{"compound": "amorphous GeS2", "system": "reaction Ge-S + H2S → Ge-SH + H-S of one molecule with one Ge-S bond, at one 2.21 Å bond picked as typical, with the attacked Ge bonded to 4 S, and the leaving S to 2 Ge at an angle of 98° to the bond", "method": "PBE0-D3(BJ) on r²SCAN+rVV10 geometries", "remark": "the same calculation in r2SCAN+rVV10 missed its lab check on reaction energies; a learned potential made the glass", "overall reaction energy from the free gas molecule and guest-free glass to the product (negative if downhill) [eV]": 0.54}
{"compound": "Ge diffusion in bulk Ir", "method": "RPBE", "remark": "the same calculation in r2SCAN missed its lab check", "ΔE_sub of Ge relative to the most stable Ge state there [eV]": 0.00, "energy of the Ge–vacancy complex on Ir sites above the most stable Ge configuration there [eV]": 1.24}
{"compound": "amorphous Ga-Zn oxide (Ga:Zn = 1:1)", "system": "O atom (bonded to 2 Ga and 1 Zn; to 2 Ga and 2 Zn without the defect; 2.79 Å from the defect) at an O vacancy holding one H (charge -1; as H on metal; the missing O was bonded to 1 Ga and 2 Zn; nearest metals Ga at 1.7 Å, Zn at 2.0 Å, Zn at 2.3 Å, Zn at 2.8 Å and Ga at 3.6 Å)", "method": "LAK on r²SCAN geometries", "remark": "such values missed their lab check; a learned potential made the glass; it may ionize in a larger cell; metals trap two of the electrons", "¹⁷O quadrupole coupling C_Q (eQV_zz/h) [MHz]": 5.17}
{"compound": "polar orthorhombic (Pca21) HfO2 with La on 6.25% of the cation sites and H on 3.12% of the anion sites", "system": "zero stress, single Hf30La2O62H2 SQS cell, homogeneous polarization switching with polar and spacer layers interchanged", "method": "r²SCAN+rVV10", "volume per cation at the transition state [Å³]": 35.67, "calculated E_gap (at the transition state) [eV]": 5.0}
{"compound": "PF3-precovered Mo(110) (3.6 PF3 per nm²) with adsorbed NH3", "system": "lateral cell area: 1.12 nm²", "method": "r²SCAN+rVV10//rev-vdW-DF2", "remark": "the same calculation in rev-vdW-DF2 missed its lab check on clean surfaces", "chemisorption or physisorption energy (negative if bound) [eV]": -1.57, "shift in adsorption energy vs. the clean surface (positive if weaker) [eV]": -0.36}
{"compound": "excess bromine atom in a-TaN", "system": "in one cell, at the highest saddle of the easiest endless path, with nearby atoms N 2.36, Ta 2.36, Ta 2.50, Ta 2.83, Ta 2.87 Å away", "method": "DFT (r2SCAN)", "remark": "a learned potential made the glass; no mode is imaginary here, as the unstable one also moves the host", "Br vibrational frequency (frozen host, lowest of three modes) [cm⁻¹]": 45, "frozen-host Br vibrational frequency ν2 (second of three in ascending order) [cm⁻¹]": 210, "vibrational frequency ν_max of Br (highest of 3 modes, fixed host) [cm⁻¹]": 328}
{"compound": "magnesia (MgO)", "system": "Ga_Mg-Li_Mg associate, charge -1, spin 1/2, about C2v symmetry, nucleus: Li with 6 O at 2.10 to 2.21 Å, part of the defect, 2.9 Å from the atom with the most spin", "method": "DD-PBE0 on HSE06 geometries", "remark": "this charge is never the stable one", "isotropic HFCC of ⁷Li [MHz]": 0.66, "axial component b of the ⁷Li hyperfine tensor (A∥ = A_iso + 2b) [MHz]": 0.55, "e²qQ/h for ⁷Li [MHz]": -0.04, "Voronoi spin population of the atom [electrons]": 0.000}
{"compound": "clean Ta(110)", "system": "C atom (in C14H17Ru; bonded to H and 2 C, and to 3 Ta of the surface) of reacted Ru(EtCp)2 (split into C14H17Ru (on Ta) and H (on Ta)), adsorption density 0.81 nm⁻²", "method": "r²SCAN ΔSCF on r²SCAN+rVV10 geometries", "remark": "not checked against measurements; other products may be lower", "core-level C 1s binding-energy shift (relative to C bonded to H, 2 C and Ru in gaseous Ru(EtCp)2, the higher in binding energy of 2 such, after adding the adsorbate-free surface's work function) [eV]": -0.46, "initial-state part of the C 1s shift (relative to C bonded to H, 2 C and Ru in gaseous Ru(EtCp)2, the higher in binding energy of 2 such, after adding the adsorbate-free surface's work function) [eV]": 2.24, "final-state (screening) part of the C 1s shift (relative to C bonded to H, 2 C and Ru in gaseous Ru(EtCp)2, the higher in binding energy of 2 such, after adding the adsorbate-free surface's work function) [eV]": -2.70}
{"compound": "amorphous oxide of In and Ga in the atomic ratio 1:1", "system": "O atom (bonded to 3 In and 1 Ga at 1.87 to 2.39 Å), melt-quench model no. 7, without defects", "method": "r²SCAN with semicore states", "remark": "such values missed their lab check; a learned potential made the glass", "¹⁷O quadrupole coupling C_Q (eQV_zz/h) [MHz]": -3.36}
{"compound": "InAs (F-43m) with Mn on 3.12% of the In sites (5.6×10²⁰ cm⁻³)", "system": "periodic array of neutral dopants, at the undoped r2SCAN+rVV10 lattice, no spin-orbit coupling", "method": "LAK on r²SCAN geometries", "remark": "the same calculation in HSE06 missed its lab check", "calculated doping-induced band gap change between the host-like band edges [eV]": 0.018}
{"compound": "monoclinic gallium(III) oxide", "system": "Be_Ga-S_O associate, charge +1, at a 4-fold site of Ga and a 3-fold site of O, C1 symmetry, atom: the defect's Be, with 3 O and 1 S as neighbours", "method": "DFT (r2SCAN)", "largest wavenumber from the one-atom partial Hessian (rest of the lattice frozen) [cm⁻¹]": 734, "ν̃_E (intermediate-stiffness axis, all other atoms fixed) [cm⁻¹]": 659, "Einstein-oscillator wavenumber ν̃_E for one atom vibrating along its axis of smallest force constant in an otherwise rigid lattice [cm⁻¹]": 542}
{"compound": "amorphous oxide of Ga and Zn in the atomic ratio 5:1", "system": "O atom (neighbours Ga at 1.81 Å (which has 4 O), Ga at 1.91 Å (3 O), Zn at 1.94 Å (4 O); 3.16 Å from the defect) at an O vacancy (charge 0; the missing O was bonded to 3 Ga; nearest metals Ga at 1.6 Å, Ga at 1.6 Å, Ga at 2.9 Å, Zn at 3.7 Å and Ga at 3.7 Å), broadening of 1 eV, energy axis shifted so the ZnO peak matches experiment", "method": "LAK with a full core hole on r²SCAN geometries", "remark": "not checked against measurements; a learned potential made the glass", "O K-edge σ_abs at peak 1 of 3 [Mb]": 0.92, "σ_peak (O K-edge, 2nd of 3 peaks) [Mb]": 1.04, "oxygen K-edge X-ray absorption cross section at peak 3 of 3 [Mb]": 0.35}
{"compound": "the transition state of the gas-phase protolysis Ti(N(CH3)2)2Cl2 + HCOOH → Ti(N(CH3)2)2(HCOO)Cl + HCl", "system": "singlet path", "method": "ωB97X-D3(BJ)", "unsigned imaginary frequency νi [cm⁻¹]": 117, "total Hirshfeld charge of the reactant 1 fragment [e]": 0.07}
{"compound": "the aqueous oxidation of the Si-Si bond of Si(SiH3)(OH)2-SiH3 (a cluster model of silicon) by H2O2", "system": "no further explicit waters, etchant at 1 mol/L, one-step oxidation", "method": "DLPNO-CCSD(T)/CBS//B3LYP-D4 plus ωB97M-V/SMD solvation", "remark": "this method missed its lab check", "effective activation Gibbs energy at 25 °C (maximum rise above the lowest preceding minimum, reactants included) [kJ mol⁻¹]": 114.0, "log10 of the Eyring rate constant per bond (s⁻¹) at 25 °C and 1 M etchant": -7.2}
{"compound": "gaseous MoF5(NHMe)", "system": "name: pentafluoro(methylamido)molybdenum", "method": "G0W0@ωB97X-D3(BJ)//ωB97X-D3(BJ)", "remark": "not checked against measurements", "IE of occupied level 13, numbered from the top with degenerate levels merged [eV]": 17.0, "IE of occupied level 14, numbered from the top with degenerate levels merged [eV]": 17.5, "IE of occupied level 15, numbered from the top with degenerate levels merged [eV]": 18.3, "IE of occupied level 16, numbered from the top with degenerate levels merged [eV]": 18.6, "IE of occupied level 17, numbered from the top with degenerate levels merged [eV]": 23.1, "IE of occupied level 18, numbered from the top with degenerate levels merged [eV]": 28.8}
{"compound": "alpha-cristobalite SiO2 (101) surface, single silanol coverage 4.9 /nm²", "system": "reaction O-Ni(iPr-amd)* + H2 → O-NiH* + HiPr-amd (co-reactant's ligand exchange; following O-H* + Ni(iPr-amd)2 → O-Ni(iPr-amd)* + HiPr-amd; the grafted Ni is bonded to one O and one OH of the surface; iPr-amd = N,N'-diisopropylacetamidinato), lateral cell area of 1.63 nm²", "method": "RPBE//r²SCAN+rVV10", "remark": "not checked against measurements; the reference surface isn't in its lowest form; the reference surface relaxed to a lower form", "reaction energy ΔE, separated reactants → separated products [eV]": 0.48, "reaction energy from separated reactants to adsorbed products, before desorption [eV]": -0.54, "product desorption energy [eV]": 1.02}